First-principles data

[r2SCAN+rVV10] hydrogenated amorphous silicon carbide (a-SiC:H, 42 at.% H, Si40C44H60 cell), reaction Si-H + NH3 → Si-NH2 + H2 of one molecule with one Si-H bond, for a single site chosen for its low-energy product, bond length 1.5 Å, the Si under attack bound to 1 H and 3 C and the departing H to 1 Si (remark: the glass is a bond-switching model; other bonds change too): zero-point energy correction to the pre-reaction complex energy (relative to the free gas and the empty glass) = 0.14 eV, ZPE of the transition state minus that of the free gas and the empty glass = -0.01 eV
[PBE0-D3(BJ)//ωB97X-D3(BJ)] reaction InCl2(OH2)(g) + e⁻ → InCl2⁺(g) + H2O(g) + 2e⁻ (remark: not checked against measurements): E_th (thermochemical, 0 K) = 8.73 eV